Computed values

## the reaction Ir(CH2CHCH2)3* → Ir(CH2CHCH2)2(CH2CHCH)* + H* on Ir(111) precovered with 5.6 NH per nm², 1.61 nm² cell
RPBE//rev-vdW-DF2 results
remark: the layer has a lower arrangement that the search missed; the search may have missed a lower arrangement of the layer; the clean surface was searched harder than the layer; it binds differently on the clean surface
energy of the transition state less that on the clean surface, both relative to the gas: 0.71 eV

## the reaction N2H4* → NH2NH* + H* on Mo(110) precovered with 2.3 acac per nm², 1.75 nm² cell, acac: acetylacetonate
r²SCAN+rVV10//rev-vdW-DF2 results
remark: the same calculation in rev-vdW-DF2 missed its lab check on clean surfaces' barriers; the layer has a lower arrangement that the search missed; the clean surface's cell may differ in width
energy of the transition state less that on the clean surface, both relative to the gas: 0.46 eV

## reaction HCOOH* → HCO* + OH* on Rh(111) precovered with 1.3 hfac per nm², 1.57 nm² cell, hfac: hexafluoroacetylacetonate
r²SCAN+rVV10//rev-vdW-DF2 results
remark: the same calculation in rev-vdW-DF2 missed its lab check on clean surfaces' barriers; the barrier may be too high, as the path starts above the reactants' lowest state; the slab's lower magnetic state isn't used; the clean surface's value is doubtful; the clean surface's cell may differ in width
energy of the transition state less that on the clean surface, both relative to the gas: -0.10 eV

## the reaction Ru(cymene)(tmm)* → Ru(cymene)* + tmm* on Ru(0001) precovered with 7.5 O per nm², 1.59 nm² cell, cymene: p-cymene, tmm: trimethylenemethane
RPBE//rev-vdW-DF2 results
remark: the clean surface's value is doubtful; only an estimate, as no saddle converged; it binds differently on the clean surface
energy of the transition state less that on the clean surface, both relative to the gas: -1.53 eV

## NiCl₂(a) → NiCl(a) + Cl(a) on Si-terminated NiSi₂(111) predosed to a coverage of 15.6 Ni atoms/nm², lateral cell area: 1.15 nm²
r²SCAN+rVV10//rev-vdW-DF2 results
remark: the same calculation in rev-vdW-DF2 missed its lab check on clean surfaces' barriers; the clean surface's value is doubtful
energy of the transition state less that on the clean surface, both relative to the gas: -0.22 eV

## reaction NiCp(NO)* → Ni(Cp)* + NO* on Al/Ni-terminated NiAl(110) precovered with 12.8 Al per nm², lateral cell area: 0.94 nm²
RPBE//rev-vdW-DF2 results
remark: the surface itself rearranges; it binds differently on the clean surface
energy of the transition state less that on the clean surface, both relative to the gas: -1.09 eV

## elementary step Si₃H₈* → SiH₃SiH₂SiH₂* + H* on RuSi(110) (CsCl structure, Ru/Si termination) precovered with 12.3 F nm⁻², lateral cell area: 0.97 nm²
r²SCAN+rVV10//rev-vdW-DF2 results
remark: the same calculation in rev-vdW-DF2 missed its lab check on clean surfaces' barriers; the layer has a lower arrangement that the search missed; the surface itself rearranges; counts from the reactant's rearranged layer; may include a further rebuilding of the surface; the clean surface was searched harder than the layer
energy of the transition state less that on the clean surface, both relative to the gas: 2.51 eV

## reaction TaI₅* + H* → TaI₄* + HI* on Si-terminated TaSi₂(101̄2) precovered with 13.8 H per nm², lateral cell area: 1.53 nm²
rev-vdW-DF2 results
remark: this method missed its lab check on clean surfaces' barriers; the surface itself rearranges; the layer rearranges into a higher form than its reference, and a lower one may exist; the clean surface was searched harder than the layer; only an estimate, as no saddle converged; it binds differently on the clean surface; the clean surface's value is doubtful
energy of the transition state less that on the clean surface, both relative to the gas: 1.34 eV

## HI* dissociation step to H* + I* on Al₃Sc(111), Al/Sc termination, 6.0 I per nm² precoverage, lateral cell area: 1.16 nm²
rev-vdW-DF2 results
remark: this method missed its lab check on clean surfaces' barriers; it binds differently on the clean surface; the clean surface's value is doubtful
energy of the transition state less that on the clean surface, both relative to the gas: 0.34 eV

## reaction Cu(P(CH3)3)(acac)* → Cu(P(CH3)3)* + acac* on Al-terminated θ-CuAl2(001) precovered with 15.9 Al per nm², 1.83 nm² cell, acac: acetylacetonate
r²SCAN+rVV10//rev-vdW-DF2 results
remark: the same calculation in rev-vdW-DF2 missed its lab check on clean surfaces' barriers; the saddle has no imaginary mode on a rigid slab; it binds differently on the clean surface; the clean surface's value is doubtful
energy of the transition state less that on the clean surface, both relative to the gas: 0.75 eV

## surface reaction SiH₂I₂(ad) → SiH₂I(ad) + I(ad) on the Si termination of C54-TiSi₂(111) in the presence of 15.4 preadsorbed F atoms per nm², lateral cell area: 1.36 nm²
RPBE//rev-vdW-DF2 results
remark: the layer has a lower arrangement that the search missed; the surface itself rearranges; counts from the reactant's rearranged layer; the top may be too high, as its layer is in a higher form than the reactant's; may include a further rebuilding of the surface; it binds differently on the clean surface
energy of the transition state less that on the clean surface, both relative to the gas: 2.64 eV

## the reaction SiH2Cl2* → SiH2Cl* + Cl* on Si-terminated NbSi2(10-12) precovered with 9.1 Cl per nm², 1.53 nm² cell
rev-vdW-DF2 results
remark: this method missed its lab check on clean surfaces' barriers; the layer has a lower arrangement that the search missed; the surface itself rearranges; counts from the reactant's rearranged layer; the top may be too high, as its layer is in a higher form than the reactant's; the search may have missed a lower arrangement of the layer; may include a further rebuilding of the surface; only an estimate, as no saddle converged; it binds differently on the clean surface
energy of the transition state less that on the clean surface, both relative to the gas: 2.13 eV

## reaction TiCl4* + H* → TiCl3* + HCl* on Al-terminated γ-TiAl(110) precovered with 8.8 H per nm², lateral cell area: 1.37 nm²
r²SCAN+rVV10//rev-vdW-DF2 results
remark: the same calculation in rev-vdW-DF2 missed its lab check on clean surfaces' barriers; the barrier may be too high, as the path starts above the reactants' lowest state; the energy of spin polarization is rev-vdW-DF2's; the layer rearranges into a higher form than its reference, and a lower one may exist; only an estimate, as no saddle converged; the slab's lower magnetic state isn't used
energy of the transition state less that on the clean surface, both relative to the gas: 0.83 eV

## dissociation of adsorbed SiH₂I₂ into adsorbed SiHI₂ and H on Co/Si-terminated CoSi(100) with 5.1 preadsorbed I atoms per nm², lateral cell area: 1.17 nm²
RPBE//rev-vdW-DF2 results
remark: the layer rearranges into a higher form than its reference, and a lower one may exist; the search may have missed a lower arrangement of the layer; it binds differently on the clean surface; the clean surface's value is doubtful
energy of the transition state less that on the clean surface, both relative to the gas: 2.47 eV

## the reaction Co(tmeda)Cl2* → Co(CH3N(CH2)CH2CH2N(CH3)CH3)Cl2* + H* on Si-terminated CoSi2(111) precovered with 6.1 I per nm², 1.49 nm² cell, tmeda: tetramethylethylenediamine
RPBE//rev-vdW-DF2 results
remark: the layer rearranges into a higher form than its reference, and a lower one may exist; the search may have missed a lower arrangement of the layer; the barrier may be too low, as DFT didn't follow the whole path; the clean surface was searched harder than the layer; it binds differently on the clean surface
energy of the transition state less that on the clean surface, both relative to the gas: 2.62 eV

## TiBr₄* → TiBr₃* + Br* step on Al-terminated Al₃Ti(110) at a CH₃ precoverage of 7.1 nm⁻², lateral cell area: 1.4 nm²
optB88-vdW//rev-vdW-DF2 results
remark: the same calculation in rev-vdW-DF2 missed its lab check on clean surfaces' barriers; the layer has a lower arrangement that the search missed; the search may have missed a lower arrangement of the layer; the layer is metastable; getting through the layer probably has a higher barrier; it binds differently on the clean surface; the clean surface's value is doubtful
energy of the transition state less that on the clean surface, both relative to the gas: 2.89 eV

## AlH(CH₃)₂* → Al(CH₃)₂* + H* step on Al-terminated Al₃Ta(110) at a CH₃ precoverage of 8.6 nm⁻², lateral cell area: 1.4 nm²
rev-vdW-DF2 results
remark: this method missed its lab check on clean surfaces' barriers; the layer has a lower arrangement that the search missed; the layer rearranges into a higher form than its reference, and a lower one may exist; it binds differently on the clean surface
energy of the transition state less that on the clean surface, both relative to the gas: 2.19 eV

## the reaction OH* → H* + O* on Ni-terminated δ-Ni2Si(100) (axes b < a < c) precovered with 13.4 Si per nm², 1.05 nm² cell
rev-vdW-DF2 results
remark: this method missed its lab check on clean surfaces' barriers; the barrier may be too high, as the path starts above the reactants' lowest state
energy of the transition state less that on the clean surface, both relative to the gas: -1.04 eV

## Si₂H₆* ⟶ SiH₃SiH₂* + H* on a 8.9 nm⁻² Cl-precovered, Si-terminated IrSi(011) surface (b < a < c), lateral cell area: 1.57 nm²
rev-vdW-DF2 results
remark: this method missed its lab check on clean surfaces' barriers; it binds differently on the clean surface
energy of the transition state less that on the clean surface, both relative to the gas: 0.54 eV

## SiHCl₃(a) → SiCl₃(a) + H(a) on Si-terminated Mo₃Si(110) predosed to a coverage of 8.9 Cl atoms/nm², lateral cell area: 1.35 nm²
optB88-vdW//rev-vdW-DF2 results
remark: the same calculation in rev-vdW-DF2 missed its lab check on clean surfaces' barriers; the layer rearranges into a higher form than its reference, and a lower one may exist; DFT didn't follow the whole path; it binds differently on the clean surface; the clean surface's value is doubtful
energy of the transition state less that on the clean surface, both relative to the gas: 2.98 eV

## the reaction SiCl4* → SiCl3* + Cl* on Si-terminated tetragonal WSi2(112) precovered with 2.4 O per nm², 1.24 nm² cell
rev-vdW-DF2 results
remark: this method missed its lab check on clean surfaces' barriers; the layer has a lower arrangement that the search missed; counts from the reactant's rearranged layer; the top may be too high, as its layer is in a higher form than the reactant's; the clean surface's value is doubtful; it binds differently on the clean surface
energy of the transition state less that on the clean surface, both relative to the gas: 0.42 eV

## formation of RhCl* and Cl* from RhCl₂* on the Al/Rh-terminated RhAl(110) slab with CH preadsorbed at a surface density of 7.9 nm⁻², lateral cell area: 1.01 nm²
r²SCAN+rVV10//rev-vdW-DF2 results
remark: the same calculation in rev-vdW-DF2 missed its lab check on clean surfaces' barriers; the barrier may be too high, as the path starts above the reactants' lowest state; the saddle has no imaginary mode on a rigid slab; the surface itself rearranges; the layer rearranges into a higher form than its reference, and a lower one may exist; the search may have missed a lower arrangement of the layer; the barrier may be too low, as DFT didn't follow the whole path
energy of the transition state less that on the clean surface, both relative to the gas: 0.06 eV

## SiCl₄* → SiCl₃* + Cl* over Si-terminated tetragonal MoSi₂(112) in the presence of 1.8 C₆H₆ per nm², lateral cell area: 1.65 nm²
rev-vdW-DF2 results
remark: this method missed its lab check on clean surfaces' barriers; the clean surface's cell may differ in width
energy of the transition state less that on the clean surface, both relative to the gas: -0.30 eV

## the reaction Ni(tmeda)Cl2* → Ni(tmeda)Cl* + Cl* on Ni/Si-terminated NiSi(111) precovered with 5.2 CH3 per nm², 1.54 nm² cell, tmeda: tetramethylethylenediamine
rev-vdW-DF2 results
remark: this method missed its lab check on clean surfaces' barriers; DFT didn't follow the whole path; it binds differently on the clean surface
energy of the transition state less that on the clean surface, both relative to the gas: 2.48 eV